Simulation summary

Within r2SCANh, alpha-lithium zinc phosphate is found to have a calculated band gap of 5.98 eV. Within revPBE+D3, CaCl2-type calcium bromide in Pnnm, no. 58 is found to have a calculated band gap of 4.63 eV.